compound, symmetry, system, theory, result, lab value
trigonal Li₂HfN₂, No. 164, V_N× defect, r²SCAN with the RPA's correction, energy of a vacancy of N with the RPA's correction 4.77 eV, -
monoclinic LuTaO₄, No. 13, -, HSE06, calculated least direct gap 6.16 eV; density 9.39 g/cm³; energy above competing phases -60 meV/atom, LuTaO4 (phase not stated): density 9.75 g/cm³
rhombohedral Sr₇Zr(BO₃)₆, No. 148, -, r2SCAN, volume 13.3 Å³ per atom, -
orthorhombic PbB₂O₄, No. 56, -, r2SCAN, net magnetic moment 0.00 μB per atom, -
Cu₂MnAl Heusler alloy, -, -, PBEsol, largest atomic moment 3.24 μB; magnetisation 0.80 T; size of the spin polarisation at Fermi level 3 %; lead of parallel spins over the best other order 119 meV per magnetic atom, "ordered moment 4 μB (Heusler, for Mn), saturation magnetisation 0.912 T (0 K)"
monoclinic Cu₂O, No. 11, -, r²SCAN+U+rVV10, density 6.26 g/cm³; energy above competing phases 32 meV/atom, Cu2O (Pn-3m): density 6 g/cm³ (293 to 298 K)
orthorhombic ordered Mg₀.₂Zn₀.₈S, No. 44, -, r2SCAN, volume 19.4 Å³ per atom, -
rhombohedral ordered Ga₀.₅Al₀.₅F₃, No. 148, -, DD-r²SCANH with spin-orbit coupling, excess of the least direct gap over the band gap by DD-r2SCANH 0.00 eV, -
monoclinic Ti₂Ir₃Al(11-2) surface, No. 12, -, r2SCAN, surface energy 1.93 J/m², -
orthorhombic Pd₂GeP, No. 26, -, r2SCAN, formation energy -0.34 eV per atom, -
CsMg4SbTe3, P21, "(001) surface, atoms: as cut", r²SCAN+rVV10, semilocal ionisation energy 3.75 eV; semilocal electron affinity 1.47 eV, -
orthorhombic CaPt, No. 62, -, r2SCAN, density 8.56 g/cm³; energy above competing phases 35 meV/atom; cohesive energy 4.82 eV/atom; states at Fermi level 0.03 per eV per atom, -